compound  space group  system  theory  remark  defect formation energy [eV]
RuRhZnSn  F-43m  neutral Sn vacancy, 32-atom cell, from the pure elements  BEEF-vdW  doubtful  3.8
Ni2HfGe2  P4/nmm  neutral Ni vacancy (5-fold site), 40-atom cell, from the pure elements  PET-OMat-S (machine-learned potential)  -  0.9